Computed values

bare Cu(111), (cyclopentadienyl)tris(dimethylamido)hafnium adsorbed on a full inhibitor layer of methanesulfonic acid (bound by MeSO3H → CH3SO3* + ½ H2; 5.4 per nm²), 1.48 nm² cell
functional: r²SCAN+rVV10
remark: the reference layer relaxed to a lower form
d(H_mol···O_inh), shortest: 2.45 Å
vertical distance of the precursor's Hf above the undisturbed layer's highest heavy atom: 3.8 Å
Bader net charge of the adsorbate: 0.03 e

SiOCH, modeled as methylated amorphous SiO2 with 2.8 Si-CH3 and 1.4 OH per nm², reaction O-[C6H15Si]* + Ru(EtCp)2 → O-Ru(EtCp)* + [C6H15Si]EtCp (Ru(EtCp)2 = bis(ethylcyclopentadienyl)ruthenium) at a full inhibitor layer of (tert-butyl)(dimethylamino)dimethylsilane (bound by SiMe2(tBu)(NMe2) + H* → SiC6H15* + C2H7N; 0.7 per nm²), supercell area of 1.45 nm²
functional: rev-vdW-DF2//r²SCAN+rVV10
remark: not checked against measurements; a structure isn't fully relaxed; from a constrained structure, not a true saddle; one patch of a glass that a learned potential made; the slab may have a lower form
transition-state level, with the zero of energy at the separated reactants: 2.75 eV
activation energy Ea referenced to the adsorbed state: 3.51 eV

gaseous GaCl2(OMe), name: dichloro(methoxo)gallium
functional: binary-encounter-Bethe (BEB) theory on Hartree-Fock orbitals with an ωB97M-V threshold
remark: not checked against measurements
electron-impact ionization rate constant (Maxwellian EEDF, Te = 2 eV): 1.5e-16 m³/s
electron-impact ionization rate constant (Maxwellian EEDF, Te = 3 eV): 1.6e-15 m³/s
electron-impact ionization rate constant (Maxwellian EEDF, Te = 5 eV): 1.3e-14 m³/s
electron-impact ionization rate constant (Maxwellian EEDF, Te = 10 eV): 7.7e-14 m³/s

Σ89 (850)[001] symmetric tilt grain boundary in fcc Ir
functional: r²SCAN
remark: this method missed its lab check
grain-boundary energy γGB: 2.013 J m-2
excess volume per unit interface area: 0.41 Å

OH-terminated amorphous Ta2O5 (4.7 OH nm⁻²), reaction [C4H9S]* + Ru(EtCp)2 → EtCp* + [C4H9S]Ru(EtCp) (Ru(EtCp)2 = bis(ethylcyclopentadienyl)ruthenium) at a full inhibitor layer of butanethiol (bound by BuSH + OH* → C4H9S* + H2O; 3.1 per nm²), supercell area of 1.27 nm²
functional: rev-vdW-DF2//r²SCAN+rVV10
remark: not checked against measurements; from a constrained structure, not a true saddle; one patch of a glass that a learned potential made; the slab has a lower form
transition-state level, with the zero of energy at the separated reactants: 2.24 eV
activation energy Ea referenced to the adsorbed state: 2.95 eV

SiHCl2 adsorbed on a NiSi(111) surface terminated by nickel and silicon and already carrying 1.9 cyclopentadienyl ligands per square nanometer, A = 1.54 nm²
functional: rev-vdW-DF2
remark: this method missed its lab check on clean surfaces
E_f [HCl(g)/SiH4(g)/H2(g) reference]: -2.82 eV

bare Si(100), with buckled dimers (p(2×2)), AsH3 adsorbed, 1.18 nm² cell
functional: rev-vdW-DF2//r²SCAN+rVV10
remark: this method missed its lab check on desorption
non-dissociative adsorption energy (negative if bound): -0.85 eV

gas-phase dissociative ionization e⁻ + c-C4F8 → c-C4F7⁺ + F + 2 e⁻, parent molecule: octafluorocyclobutane
functional: ωB97M-V//ωB97X-D3(BJ)
minimum energy thermochemically required for the reaction at 0 K: 14.93 eV

amorphous In-Ga-Zn oxide (In:Ga:Zn = 2:2:1), In atom (bonded to 6 O at 2.11 to 2.34 Å), defect-free, quenched sample 7
functional: HSE06 on r²SCAN geometries
remark: such values missed their lab check, which had only other elements; a learned potential made the glass
quadrupole coupling constant C_Q of ¹¹⁵In: 154 MHz

e + CuCl(OH2) → H2O + CuCl+ + 2e (dissociative ionization, gas phase)
functional: B2GP-PLYP-D3(BJ)//ωB97X-D3(BJ)
remark: not checked against measurements
minimum energy thermochemically required for the reaction at 0 K: 11.35 eV

nickel monoaluminide (space group No. 221), (111)-oriented surface, outer planes as cut: Al/Ni/Al/Ni at depths of 0.0/0.8/1.7/2.5 Å
functional: r²SCAN+rVV10//rev-vdW-DF2
remark: not checked against measurements
surface energy per unit area (at mid-range chemical potentials): 2.29 J m-2

CH* adlayer on β-Mo2N(001) (Mo/N termination), A = 1.08 nm²
functional: optB88-vdW//rev-vdW-DF2
remark: not checked against measurements; the surface itself rearranges; lies above a mixture of thinner and denser layers in rev-vdW-DF2
average formation energy per adsorbate at a coverage of 9.3 nm⁻², relative to gas-phase CH4 and H2: 1.36 eV